With MACE-MPA-0 (machine-learned potential), we obtain for tetragonal Ca₂CuO₄ (space group I4/mmm, tetragonal) an incompressibility of 118 GPa.
Calculations on hexagonal silicon(IV) oxide (SiO₂) (space group P6₃22, hexagonal) (shear strain of +1.12% between the [112̄0] and [11̄00] directions) with Vashishta (force field) yield a strain energy Es of -1.542 meV per atom and a shear stress τ of 0.531 GPa.